Formula; Symmetry; Functional; Mean Lu-site bond distance (CN = 8) [Å]
LiLu2TaO6; P21/c; r²SCAN; 2.424